compound  space group  theory  result
Cs2KMoBr3Cl3  Fmm2, orthorhombic  HSE06  average nearest-neighbor distance for chlorine atoms 2.444 angstrom
RaPtBr3Cl3  Cm, monoclinic  HSE06  average nearest-neighbor distance for chlorine atoms 2.332 angstrom; average nearest-neighbor distance for bromine atoms 2.464 angstrom